Calculated properties

| compound | case | functional | remark | thermodynamic transition level ε(+2/+1) relative to the valence band maximum of amorphous In$_{2}$O$_{3}$ [eV] |
|---|---|---|---|---|
| Al_In near the a-HfO$_{2}$/a-In$_{2}$O$_{3}$ interface | 3.0 Å from interface 1 on the amorphous In$_{2}$O$_{3}$ side | HISS | one site in one model; a metastable level in HSE06; the glass itself may hold the carrier; the same calculation in HSE06 missed its lab check | 2.72 |